Simulation summary

When an isolated slab with 10 metal-atom layers built from bulk P42/nmc ZrO<sub>2</sub> in the (100) orientation (indices in the a, b, c = 3.6, 3.6, 5.2 Å setting, adsorbate-free) is calculated with r²SCAN on r²SCAN+rVV10 geometries (remark: not checked against measurements), the bulk energy of the parent phase with respect to monoclinic P21/c bulk is 79.8 meV per cation.

We ran r²SCAN+rVV10 on a Pca2_1 HfO<sub>2</sub> (001) slab in vacuum (6 cation layers) (c is the polar axis, 1 O per 26 Å² exchanged for F on each surface (2 F per O), faces assigned from the as-cleaved polarization) (remark: not checked against measurements) and found that its bulk energy of the parent phase with respect to monoclinic P21/c bulk is 44.8 meV per cation.

We ran r²SCAN+rVV10 on a Pca2_1 Hf<sub>0.5</sub>Zr<sub>0.5</sub>O<sub>2</sub> (010) slab in vacuum (6 cation layers) ((1×2) surface cell, no adsorbates, polar axis along [001], Hf and Zr on alternating planes) (remark: not checked against measurements) and found that its bulk energy of the parent phase with respect to monoclinic P21/c bulk is 38.7 meV per cation.